First-principles data

compound & symmetry & case & theory & Sn IS vs. CaSnO$_3$ or SnO$_2$ [mm/s] & Mössbauer quadrupole splitting of tin [mm/s] & V$_{zz}$ at the Sn nucleus [×10²¹ V/m²] & Sn-site field-gradient asymmetry parameter \\
\hline
ScZnSn & P63/mmc & 119Sn Mössbauer spectrum & r2SCAN & 1.73 & 0.00 & -0.047 & 0.00 \\